| compound | symmetry | system | functional | remark | surface energy γ [J/m2] |
|---|---|---|---|---|---|
| RbAlPH | P63mc | (11-20) surface, 4.0 Å film | HSE03 | doubtful: it includes the strain energy of another functional's geometry | 0.4 |